{"compound": "LiScTiO₄", "space_group": "I4̄m2", "method": "r2SCAN", "V/N [Å^3/atom]": 10.7}
{"compound": "Mn₂FeS₃", "space_group": "P6₃22", "method": "r2SCAN", "V/N [Å^3/atom]": 16.5}
{"compound": "Sr2YCu3O7", "space_group": "Pmmm", "method": "r2SCAN", "V/N [Å^3/atom]": 12.4}
{"compound": "3R-calcium digermanide", "space_group": "R3̄m", "method": "r2SCAN", "V/N [Å^3/atom]": 23.9}